Calculated properties

rhombohedral CdMnSSe(11-20) surface [R3m, No. 160], 5.7-Å-thick slab by GGA-PBEsol (remark: not the ground state) → mean nearest-neighbour distance 2.506 Å, separation of the film's two opposite outermost atomic planes 4.060 Å, smallest interatomic separation 2.384 Å
Ag2Mg, (001)-oriented film, ~10 Å thick ({0001} of the parent hexagonal lattice), outermost Ag replaced by Sn by GGA-PBEsol → mean nearest-neighbour distance 2.811 Å, thickness t measured between outermost atomic centres 7.782 Å, nearest-neighbor distance between a substituted site and the rest of the film 2.887 Å
beta-Si3N4 [P63/m], (0001) surface, 4.4 Å film by GGA-PBE → mean nearest-neighbour distance 1.675 Å, separation of the film's two opposite outermost atomic planes 3.604 Å, smallest interatomic separation 1.617 Å
FeB-type TiSi [Pnma], (001) surface, 7.4 Å film by GGA-PBEsol → mean nearest-neighbour distance 2.442 Å, separation of the film's two opposite outermost atomic planes 6.567 Å, smallest interatomic separation 2.355 Å
tetragonal As2Ru2Sr(100) surface [I4/mmm, No. 139], 6.3-Å-thick slab by GGA-PBEsol → mean nearest-neighbour distance 2.560 Å, separation of the film's two opposite outermost atomic planes 4.322 Å, smallest interatomic separation 2.349 Å
CoO2Pt delafossite(11-20) surface, 7.0-Å-thick slab by GGA-PBEsol → mean nearest-neighbour distance 1.885 Å, separation of the film's two opposite outermost atomic planes 5.589 Å, smallest interatomic separation 1.838 Å
rhombohedral CdSeSiTe2 [R3m, No. 160], 2D sheet, 2L by rev-vdW-DF2 → mean nearest-neighbour distance 2.782 Å, thickness t measured between outermost atomic centres 17.14 Å, average interlayer spacing 10.27 Å
rhombohedral IrPd(10-11) surface [R-3m, No. 166], 4.8-Å-thick slab by GGA-PBE → mean nearest-neighbour distance 2.637 Å, separation of the film's two opposite outermost atomic planes 3.893 Å, smallest interatomic separation 2.574 Å
Li9Bi2Sb [Immm], (001) surface, 21.0 Å film by r2SCAN meta-GGA → mean nearest-neighbour distance 2.799 Å, separation of the film's two opposite outermost atomic planes 18.90 Å, smallest interatomic separation 2.671 Å
hexagonal Ni3Sn(0001) surface [P63/mmc, No. 194], 10.5-Å-thick slab by GGA-PBEsol → mean nearest-neighbour distance 2.514 Å, separation of the film's two opposite outermost atomic planes 8.717 Å, smallest interatomic separation 2.477 Å
B20 CoSi(001) surface, 8.8-Å-thick slab by GGA-PBEsol → mean nearest-neighbour distance 2.295 Å, separation of the film's two opposite outermost atomic planes 7.311 Å, smallest interatomic separation 2.271 Å
trigonal AsGa2N(11-20) surface [P3m1, No. 156], 3.6-Å-thick slab by GGA-PBEsol → mean nearest-neighbour distance 2.040 Å, separation of the film's two opposite outermost atomic planes 2.917 Å, smallest interatomic separation 1.829 Å
orthorhombic Al2AsInLu2(010) surface [Amm2, No. 38], 8.4-Å-thick slab by GGA-PBE → mean nearest-neighbour distance 2.767 Å, separation of the film's two opposite outermost atomic planes 7.541 Å, smallest interatomic separation 2.620 Å
tetragonal FeMn(101) surface [P4/mmm, No. 123], 7.9-Å-thick slab by GGA-PBEsol (remark: doubtful) → mean nearest-neighbour distance 2.316 Å, separation of the film's two opposite outermost atomic planes 5.838 Å, smallest interatomic separation 2.305 Å
tetragonal As2CuGd(100) surface [P4/nmm, No. 129], 7.9-Å-thick slab by GGA-PBE → mean nearest-neighbour distance 2.565 Å, separation of the film's two opposite outermost atomic planes 6.504 Å, smallest interatomic separation 2.348 Å
monoclinic ordered Sb2S0.5Se0.5Te2 [Cm, No. 8], 2D sheet, 1-layer by PBE+D3(BJ) → mean nearest-neighbour distance 2.894 Å, thickness t measured between outermost atomic centres 7.319 Å, unit-cell edge length a 4.137 Å, lattice parameter b 7.169 Å
hexagonal BP [P63/mmc, No. 194], 2D sheet, 1-layer by rev-vdW-DF2 → mean nearest-neighbour distance 1.854 Å, thickness t measured between outermost atomic centres 0.000 Å, unit-cell edge length a 3.212 Å
orthorhombic ordered W0.2Mo0.8C(010) surface [Amm2, No. 38], 21.7-Å-thick slab by GGA-PBEsol → mean nearest-neighbour distance 2.154 Å, separation of the film's two opposite outermost atomic planes 20.07 Å, smallest interatomic separation 2.021 Å
tetragonal Ge2Si [I4/mmm, No. 139], 2D sheet, 2L by rev-vdW-DF2 → mean nearest-neighbour distance 2.709 Å, thickness t measured between outermost atomic centres 8.312 Å, average interlayer spacing 5.361 Å
Ir2SbAsS2 [P21], (001) surface, 11.8 Å film by GGA-PBEsol → mean nearest-neighbour distance 2.367 Å, separation of the film's two opposite outermost atomic planes 10.59 Å, smallest interatomic separation 2.233 Å
NiAs-type AsTi(11-20) surface, 7.2-Å-thick slab by GGA-PBEsol → mean nearest-neighbour distance 2.500 Å, separation of the film's two opposite outermost atomic planes 5.732 Å, smallest interatomic separation 2.469 Å
CoNiGe2 [Pmc21], (010) surface, 17.6 Å film by r2SCAN meta-GGA → mean nearest-neighbour distance 2.308 Å, separation of the film's two opposite outermost atomic planes 16.33 Å, smallest interatomic separation 2.267 Å
monoclinic O2Zr(010) surface [P21/c, No. 14], 5.2-Å-thick slab by GGA-PBE → mean nearest-neighbour distance 1.985 Å, separation of the film's two opposite outermost atomic planes 4.159 Å, smallest interatomic separation 1.939 Å
monoclinic CoRuSi2(001) surface [P21, No. 4], 4.6-Å-thick slab by GGA-PBEsol → mean nearest-neighbour distance 2.330 Å, separation of the film's two opposite outermost atomic planes 3.032 Å, smallest interatomic separation 2.262 Å